Al4Pd2HfSc (Amm2, no. 38) by r2SCAN -> mean Bader basin volume (Sc) 11.6 Å³, mean Bader basin volume (Hf) 16.0 Å³, mean Bader basin volume (Pd) 29.7 Å³, mean Bader basin volume (Al) 12.1 Å³
PtFr2Se2 (Immm, no. 71) by r²SCAN+rVV10 -> mean Bader basin volume (Fr) 38.9 Å³, mean Bader basin volume (Pt) 25.3 Å³, mean Bader basin volume (Se) 30.5 Å³